LuInO3 (space group R-3), temperature: 300
functional: Boltzmann equation in r2SCAN
mean lattice thermal conductivity in r2SCAN at 300 K: 11.6 W/(m K)
lattice thermal conductivity in its worst direction at 300 K by the Boltzmann equation in r2SCAN: 11.26 W/(m K)
ratio of the best direction's lattice thermal conductivity to the worst's at 300 K by the Boltzmann equation in r2SCAN: 1.05
mean width of the phonons, as a share of their frequency, at 300 K by the Boltzmann equation in r2SCAN: 1.92 %
share of the lattice thermal conductivity that is tunnelling between modes at 300 K by the Boltzmann equation in r2SCAN: 2.36 %

Ba6ZrO8 (space group Fm-3m)
functional: DFT-r2SCAN
net moment: 0.00 μB/atom

Ir4Si (space group Cmmm)
functional: DFT-r2SCAN
shear modulus: 124 GPa
Young's modulus: 327 GPa

WS2(11-20) slab (space group R3m)
functional: r2SCAN+rVV10
surface energy: 2.26 J/m2